Within r2SCAN+rVV10, a surface Hf atom (bonded to 6 O, and to O of the adsorbate; 1.8 Å below the adsorbate-free surface's top heavy atom; one of 2 alike) beside reacted MeSO3H (split into CH3O3S (on Hf) and H (on O)) on hydroxylated m-HfO2(-111) with terminal and bridging OH coverages of 2.3 and 2.3 nm⁻² (coverage 0.76 × 10¹⁴ cm⁻²) (remark: other products may be lower) is found to have a shortest bond length Hf-O of 2.06 Å, a longest bond length Hf-O of 2.28 Å and a bond length Hf-O (to the adsorbate) of 2.22 Å.
Within PBEsol + Landauer transport, the C54 TiSi2(001) / 11.9 C atoms per nm² / C54 TiSi2(001) junction (listed from the bottom up, close-packed rows parallel, with a the shortest axis and c the longest) (remark: the same calculation in r2SCAN missed its lab check on sharp joins of pure metals; an idealized interface; a lower structure may exist) is found to have a specific resistance of 2.48 fΩ m², a mean electron reflection probability of 57.2 % and a Landauer conductance per area of 0.2302 ×10¹⁵ S/m².
Within r²SCAN, a-In-Zn-O (In:Zn = 2:1) containing an H_i defect (total charge +1, hydroxyl O with neighbours Zn (1.91 Å) and In (2.30 Å), 1.81 Å between H and the next O) (remark: a learned potential made the glass; this method's wavenumbers just missed their lab check) is found to have a harmonic O-H stretch wavenumber of 3458 cm-1, a O-H bond length of 0.976 Å and a Bader charge of H of 0.58 e.
Substitutional Zn solute on the Ru site at the core of a basal-slip ⟨a⟩ edge dislocation in ruthenium (P63/mmc) (Burgers vector b = 1/3⟨11-20⟩, dislocation line ∥ ⟨1-100⟩, glide plane (0001), defect spacing along the line 9.3 Å) was studied in r2SCAN on PBEsol geometries (remark: this method missed its lab check in other metals), where its binding energy to the dislocation (positive if they attract) equals 1.12 eV.
Within r²SCAN, incorporated water (one molecule, as H2O or two hydroxyls) in low-density InGaZnO4 glass (ρ = 4.75 g·cm⁻³) (remark: a learned potential made the glass; not checked against measurements, and a related check on crystals missed) is found to have a standard deviation over sites beside voids of the energy as two hydroxyls less that as the whole molecule of 0.22 eV.
Within r2SCAN ΔSCF on r2SCAN+rVV10 geometries, an O atom (bonded to H and C, and to Al of the surface) of intact adsorbed MeOH on clean α-Al2O3(0001) slab (coverage 0.73 × 10¹⁴ cm⁻²) is found to have a core-level O 1s binding energy (from the vacuum level of the adsorbate-free surface, calibrated to one measured line) of 540.32 eV, a core-level O 1s binding-energy shift (relative to the substrate's own line) of 4.98 eV, an initial-state part of the O 1s shift (relative to the substrate's own line) of 3.69 eV and a final-state (screening) part of the O 1s shift (relative to the substrate's own line) of 1.29 eV.
Within RPBE//r2SCAN+rVV10, the reaction O(surface) + 2 HF(g) → 2 F(surface) + H2O(g) on initially bare MgO(100), after replacing 0.7 O per nm² by 2 F each (1.41 nm² cell) (remark: not checked against measurements) is found to have a mean reaction energy (from zero up to this coverage) of -1.15 eV.
Within scalar-relativistic CCSD(T), an isolated neutral Be–Os atom pair (most stable electronic state found, E = 0 for the dissociated atoms) (remark: not checked against measurements) is found to have an interaction energy (0.45 Å apart) of 660.9 eV, an interaction energy (0.5 Å apart) of 481.5 eV and an interaction energy (0.6 Å apart) of 270.1 eV.
Within r2SCAN+rVV10, the reaction RuCpEt(CO)2 → C9H9O2Ru* + H* (by C-H scission; RuCpEt(CO)2 = dicarbonyl(cyclopentadienyl)(ethyl)ruthenium) on clean Cu(111) (supercell area of 0.88 nm²) (remark: this method missed its lab check on barriers; a lower path may exist) is found to have an activation barrier (from the adsorbed state) of 1.19 eV and a transition-state energy (relative to the separated reactants) of 0.34 eV.
1-octanethiol adsorbed on clean Mo(110) (1.54 nm² supercell, gas pressure 10 Pa) was studied in transition-state theory on rev-vdW-DF2//r2SCAN+rVV10 (remark: this method missed its lab check on desorption), where its log10 of the equilibrium fractional coverage by the intact molecule, ignoring reactions (250 °C) equals 0.0.
O2* → 2 O* on acac-precovered Ir(111) (1.9 acac/nm²) (1.61 nm² cell, acac: acetylacetonate) was studied in harmonic transition-state theory on optB88-vdW//rev-vdW-DF2 (remark: the same calculation in rev-vdW-DF2 missed its lab check on clean surfaces' barriers; the barrier may be too high, as the path starts above the reactants' lowest state), where its log10 of the backward rate constant in s⁻¹ (300 °C, per site at unit coverages) equals -7.6.
Mo(CO)6 adsorbed on a full inhibitor layer of (dimethylamino)trimethylsilane (bound by SiMe3(NMe2) → SiC5H14N* + ½ H2; 2.0 per nm²) on clean W(110) (1.48 nm² supercell, gas pressure 10 Pa) was studied in transition-state theory on r2SCAN+rVV10 (remark: not checked against measurements; it binds more strongly between the inhibitors; with estimated vibrations), where its log10 of the equilibrium fractional coverage by the intact molecule, ignoring reactions (250 °C) equals -8.8.
Within DD-r2SCAN, cobalt incorporated on the silicon sublattice (Co_Si) in disilicon dinitride oxide (Cmc21) (ground-state structure at each charge state q) (remark: not checked against measurements) is found to have a relaxation volume (charge -2, Fermi level at the valence band top) of 15.0 Å³ and a relaxation volume (charge -2, Fermi level at the conduction band bottom) of -5.3 Å³.
an isolated pair of neutral He and F atoms (lowest electronic state found, relative to the separate atoms) was studied in scalar-relativistic MP2 (remark: not checked against measurements), where its interaction energy (2 Å apart) equals 0.070 eV and its interaction energy (2.2 Å apart) equals 0.023 eV.
A substitutional sodium dopant (Na_C) in carbon (Fd-3m) (ground-state structure at each charge state q) was studied in HSE, where its relaxation volume (charge 0) equals 10.3 Å³, its slope of the formation energy with tensile biaxial strain in the (001) plane (charge 0) equals -534 meV/% and its slope of the formation energy with tensile strain under uniaxial stress along [110] (charge 0) equals -264 meV/%.
gas-phase OsBr3 fragmenting into OsBr2 and atomic bromine was studied in PBE0-D3(BJ)//ωB97X-D3(BJ) (remark: not checked against measurements), where its bond dissociation energy at 0 K equals 2.75 eV.
Within LC-ωPBE-D3(BJ)/SMD//B3LYP-D4, Si–N bond scission by HF in water for the SiH(NH2)2–NHSiH3 cluster model of H-rich SiN_x or polysilazane (associative attack at 1 molar etchant, with 3 more water molecules included explicitly) (remark: this method missed its lab check) is found to have a Gibbs energy of the reactant complex relative to the separated reactants (25 °C) of 3.6 kJ/mol, a Gibbs energy of the first transition state relative to the separated reactants (Si-F forms, 25 °C) of 12.2 kJ/mol, a Gibbs energy of the first intermediate relative to the separated reactants (adduct, 25 °C) of -49.6 kJ/mol, a Gibbs energy of the second intermediate relative to the separated reactants (adduct, 25 °C) of -4.7 kJ/mol, a Gibbs energy of the third transition state relative to the separated reactants (Si-O forms and H transfer, 25 °C) of 12.4 kJ/mol and a Gibbs energy of the third intermediate relative to the separated reactants (adduct, 25 °C) of -67.1 kJ/mol.
An O atom (bonded to 3 In; 3.78 Å from the defect) at an O vacancy (charge +2; the missing O was bonded to 2 In and 1 Ga; nearest metals In at 2.0 Å, In at 2.4 Å, Ga at 2.6 Å, Ga at 3.0 Å and Ga at 3.4 Å) in a-InGaZnO (In:Ga:Zn = 3:2:1) was studied in LAK on r2SCAN geometries (remark: such values missed their lab check; a learned potential made the glass), where its quadrupole coupling C_Q of ¹⁷O equals 4.63 MHz.
Within ωB97M-V//ωB97X-D3(BJ), the reaction GeFCl(g) + e⁻ → GeCl(g) + F⁻(g) (remark: not checked against measurements) is found to have a thermochemical threshold energy at 0 K of 2.10 eV.
Within PBEsol ΔSCF on r2SCAN+rVV10 geometries, an O atom (in CH3O3S; bonded to S; one of 2 alike) of reacted MeSO3H (split into CH3O3S (on Si) and H (on O)) on dried amorphous SiO2, with strained, exposed Si and 1.4 free OH per nm² (coverage 0.69 per nm²) (remark: its lab check passed, but had no case like this; one small patch, and a learned potential made the glass; the surface is metastable, as it has a lower form; other products may be lower) is found to have a core-level O 1s binding energy (from the vacuum level of the adsorbate-free surface, calibrated to one measured line) of 538.33 eV and a core-level O 1s binding-energy shift (relative to the substrate's own line) of 0.15 eV.
Within rev-vdW-DF2//r2SCAN+rVV10, the reaction N-H* + Ru(cymene)(chd) → N-Ru(chd)(cymene·H)* (Ru(cymene)(chd) = (1,3-cyclohexadiene)(p-cymene)ruthenium) on amorphous Si3N4 with 4.3×10¹⁴ cm⁻² NH2 and 4.3×10¹⁴ cm⁻² NH (supercell area of 1.16 nm²) (remark: not checked against measurements; its edge-sharing tetrahedra may be unusually reactive; one patch of a glass that a learned potential made; the slab has a lower form) is found to have a reaction energy (from the separated reactants to the adsorbed products) of 0.49 eV.
P on Ga's site in CuAu-ordered GaAlAs2 (P-4m2) (an ordered alloy) was studied in r²SCAN, where its unpaired electrons (charge +2) equals 0.0, its unpaired electrons (charge +1) equals 1, its unpaired electrons (charge 0) equals 0.0, its unpaired electrons (charge -1) equals 1, its local moment on the P atom (charge +1, in its PAW sphere) equals 0.10 μB and its local moment on the P atom (charge -1, in its PAW sphere) equals 0.19 μB.
Within r2SCAN-D4//ωB97X-D3(BJ), the gas-phase dissociative electron attachment e⁻ + AlMe2(OAc) → AlMe2⁻ + OAc (remark: not checked against measurements) is found to have a thermochemical threshold energy at 0 K of 4.89 eV.
Within transition-state theory with Eckart tunneling on ωB97M-V//ωB97X-D3(BJ), H + WF6 → HF + WF5 (abstraction, gas phase) (remark: not checked against measurements; strong spin-orbit coupling is left out) is found to have a log10 of the reaction probability per collision (100 °C, high-pressure limit) of -9.1, a log10 of the reaction probability per collision (200 °C, high-pressure limit) of -7.8, a log10 of the reaction probability per collision (300 °C, high-pressure limit) of -6.8 and a log10 of the reaction probability per collision (400 °C, high-pressure limit) of -5.9.
Within GGA-PBEsol, the Si adatom on the C40-type VSi2(10-11) surface terminated by Si atoms (terminating atoms displaced, lowest energy found at the periodicity of the truncated bulk) (remark: not checked against measurements; uses lower magnetic states in which it wasn't relaxed; this form of the face wouldn't be stable in equilibrium) is found to have an effective formation energy (against the bulk, stoichiometric crystal at 300 °C) of 0.02 eV.
The reaction Ti(acac)3* + Hacac(g) → Ti(acac)4* + H* (on O) at a top Ti atom (originally bonded to 5 O) on bare rutile TiO2(110) (1.15 nm² cell) was studied in ωB97M-V//r2SCAN+rVV10 (remark: not checked against measurements; a state may be metastable; crowded by its periodic images; sensitive to the slab's thickness), where its reaction energy of the ligand's uptake equals -0.24 eV.
Within r2SCAN+rVV10, an O atom (bonded to 2 Si of the surface; one of 3 alike) of reacted O3 (split into 3 × O (on Si)) on Si0.5Ge0.5(100) with OH and H coadsorbed at the Si and Ge sites, respectively, of every dimer, on alternate sides of the row (coverage 0.82 × 10¹⁴ cm⁻²) (remark: one random arrangement of the alloy; other products may be lower) is found to have a shortest bond length O-Si (to the surface) of 1.62 Å, a longest bond length O-Si (to the surface) of 1.63 Å and a height above the adsorbate-free surface's top heavy atom of -3.1 Å.
Within r²SCAN, Ca on Si's site in 3C-SiC (F-43m) (remark: the spin is unsure) is found to have a unpaired electrons (charge +1) of 3, a unpaired electrons (charge 0) of 2, a unpaired electrons (charge -1) of 1, a unpaired electrons (charge -2) of 0.0, a local moment on the Ca atom (charge +1, in its PAW sphere) of 0.23 μB and a local moment on the Ca atom (charge 0, in its PAW sphere) of 0.15 μB.
Within GGA-PBEsol, a substitutional gold dopant (Au_Al) in fcc aluminum (remark: this method missed its lab check) is found to have an isotropic principal value of the elastic dipole (positive if it expands the crystal) of -0.5 eV.
Within HSE06-D3//r2SCAN+rVV10, TiI4 on OH/H-terminated Si(100)-(2×1), one of each per dimer, with the OH groups all on one side of the dimer row (molecular adsorbate, areal density 0.85 nm⁻²) (remark: not checked against measurements) is found to have an adsorption energy (negative if bound) of -1.13 eV.
Within transition-state theory on r2SCAN+rVV10 with PBEsol's prefactor, a single Rh adatom at a B-type step on Rh(111) with 50% Sb in the edge row, at every other site (remark: this method missed its lab check on barriers; the adatom is metastable, as it's lower once it enters or rearranges the surface; the slab's magnetism may be an artefact; the added element's arrangement is assumed) is found to have a rate per path of hopping along the step's foot (25 °C) of 39 s⁻¹, a rate per path of hopping along the step's foot (100 °C) of 5400 s⁻¹, a rate per path of hopping along the step's foot (250 °C) of 1.5e+06 s⁻¹ and a rate per path of hopping along the step's foot (400 °C) of 3.4e+07 s⁻¹.
Within r²SCAN, ZrO2:Ce (Pca2₁, Ce on 6.25% of cation sites) (one Zr30Ce2O64 quasi-random supercell as a single-domain (001) film, equibiaxial strain of 0%, Voigt axes set with 1 on the long axis and 3 on the polarization vector counted from the fluorite structure) (remark: not checked against measurements) is found to have an elastic constant C44 of 83 GPa, an elastic constant C55 of 78 GPa and an elastic constant C66 of 114 GPa.